Calculated properties

FeNiB (Ima2) / LDA / density of states within about 0.2 eV of the Fermi energy 0.828 states/eV per atom / DOS spin polarization near EF -33.68 % / maximum spin magnetic moment on a single atom 1.635 μ_B
TaNbMoP3 (R3), +1.6% biaxial strain parallel to (10-10) / PBE / density of states within about 0.2 eV of the Fermi energy 0.445 states/eV per atom
LaVMo2 (P2/m), cell parameters taken from HfVMo2 / PBE / density of states within about 0.2 eV of the Fermi energy 0.999 states/eV per atom / ⟨vF⟩ 3.299 10⁵ m/s
Ga2NP (P-6m2), on the lattice of Al2NP / optB88-vdW (remark: doubtful) / density of states within about 0.2 eV of the Fermi energy 0.114 states/eV per atom